DFT results

clean, distorted cubic TaN(100) surface, surface Ta atom (bonded to 5 N, and to S of the adsorbate; 0.7 Å below the adsorbate-free surface's top heavy atom) beside intact adsorbed thiophene, adsorption density 0.65 nm⁻² | r²SCAN on r²SCAN+rVV10 geometries (remark: the thin slab distorts; the surface is metastable, as it has a lower form) | ground-state Bader charge of Ta 1.90 e | q$_{Bader}$(Ta) with the core hole (hole charge included) 1.38 e
theta-Al2O3 (space group C2/m), Ga on Al's site next to Hf on Al's site, charge 0, spin 1/2, on the Al site with 4 O at a mean 1.77 Å and the Al site with 6 O at a mean 1.93 Å, about C1 symmetry, nucleus: O with 2 Al at 1.76 to 1.80 Å and 1 Ga at 1.87 Å, 3.24 Å from the atom with the most spin | r²SCAN on HSE06 geometries (remark: this charge is never the stable one) | C$_Q$(¹⁷O) 4.10 MHz | ∫(ρ↑ − ρ↓) dV over the atom's Voronoi cell 0.116 electrons
amorphous indium-zinc oxide (5:1 In:Zn), O atom (bonded to 3 In; 2.69 Å from the defect) at an O vacancy holding two H (charge 0; as two H on metals; the missing O was bonded to 3 In; nearest metals In at 1.8 Å, In at 2.3 Å, In at 2.4 Å, In at 3.1 Å and In at 3.3 Å) | LAK on r²SCAN geometries (remark: such values missed their lab check; a learned potential made the glass) | ¹⁷O quadrupole coupling constant (C_Q) 4.27 MHz
aqueous cleavage of the Si-Si bond of Si(OH)3-SiH2CH3 (a cluster model of carbon-doped silicon) by F⁻, 1 M etchant, 3 more waters treated explicitly, associative channel, distinct from the lowest-lying path found | ωB97M-V/C-PCM//B3LYP-D4 (remark: this method missed its lab check) | Gibbs free energy barrier at 25 °C (largest rise from the reactants or any preceding minimum) 66.9 kJ mol⁻¹
reaction HfCpCl3* + H* → HfCl3* + CpH* on Si-terminated HfSi(210) (axes b < c < a) | r²SCAN+rVV10//rev-vdW-DF2 (remark: this method puts whole depositions too far uphill) | reaction energy with each species adsorbed separately 0.64 eV
Al$_3$Cu$_2$ (space group P-3m1, #164), carbon at an interstitial site, displacing one Cu atom from its lattice site | DFT (r2SCAN) | off-site displacement of C relative to the nearest Cu site of the defect-free lattice 0.98 Å
aqueous Si-N acid hydrolysis of Si(OH)$_3$-NHSiH$_3$ (SiN cluster model) with H$_3$O⁺, 1 extra explicit H2O, 1 M etchant, associative mechanism | PBE0-D3(BJ)/SMD//B3LYP-D4 (remark: this method missed its lab check; with so few waters the separated reactants lie too high, so the etchant seems too reactive) | free energy of the pre-reaction complex with respect to the isolated reactants at 25 °C 5.7 kJ mol⁻¹ | activation free energy from the separated reactants to the first transition state (Si–O bond formation) at 25 °C 21.0 kJ mol⁻¹ | relative Gibbs energy of the intermediate adduct (25 °C, separated reactants taken as zero) 14.0 kJ mol⁻¹ | free energy of the second transition state (Si–N bond breaking and hydrogen transfer) with respect to the isolated reactants at 25 °C 25.0 kJ mol⁻¹ | relative free energy of the product complex (PC) at 25 °C, with the sum of the isolated reactants set to zero -50.5 kJ mol⁻¹
ZB GaAs, arsenic-site oxygen adjacent to arsenic-site selenium, charge +1, spin 1/2, about Cs symmetry, nucleus: Ga with 4 As at 2.44 to 2.46 Å, 4.09 Å from the atom with the most spin, mean of 2 alike | hybrid DFT (HSE06) (remark: this charge is never the stable one; the isotropic part lacks core polarization) | A$_{iso}$(⁶⁹Ga) 88.6 MHz | anisotropic part (A∥ − a$_{iso}$)/2 of the ⁶⁹Ga hyperfine interaction 6.44 MHz
initially clean Si(100)-p(2×2) (asymmetric dimers) with 3.4 HBr/nm² added, recoil ejection of SiBr from the surface, single 19.03 eV recoil event, entire SiBr fragment knocked perpendicularly away from the surface, initially held by 3 Si–Si bonds with its Si atom 2.07 Å lower than the highest atom, lateral cell area 1.18 nm², 0 K | r²SCAN molecular dynamics | height gain of the SiBr after 72.39 fs 3.53 Å | height gain of the SiBr after 84.35 fs 4.02 Å | height gain of the SiBr after 96.89 fs 4.51 Å | height gain of the SiBr after 109.94 fs 5.01 Å | height gain of the SiBr after 123.14 fs 5.51 Å
hexagonal GaN, gallium-site iron adjacent to a nitrogen self-interstitial, spin state with total moment 4 μB for defect charge 0 and 3 μB for defect charge -1 | DD-r²SCAN | configuration-coordinate difference ΔQ between the q = 0 and q = -1 equilibrium geometries 1.47 amu^½ Å | largest atom displacement on changing charge state, 0/-1 0.10 Å
zinc-blende GaP (space group F-43m), Nb on Ga's site, charge +1, spin 1/2, about D2d symmetry, nucleus: P with 4 Ga at 2.35 to 2.36 Å, 5.96 Å from the atom with the most spin, mean of 8 alike | hybrid DFT (HSE06) (remark: the isotropic part lacks core polarization) | ³¹P Fermi contact hyperfine constant 5.34 MHz | ³¹P anisotropic hyperfine coupling constant b (A∥ = a + 2b) 0.84 MHz
Ga$_2$O$_3$ with an amorphous structure, Ga atom (bonded to 5 O; 3.66 Å from the defect) at an O vacancy holding two H (charge 0; as two H on metals; the missing O was bonded to 3 Ga; nearest metals Ga at 1.9 Å, Ga at 2.2 Å, Ga at 2.6 Å, Ga at 2.7 Å and Ga at 2.9 Å) | HSE06 on r²SCAN geometries (remark: such values missed their lab check; a learned potential made the glass) | NQCC C_Q for Ga-71 23.8 MHz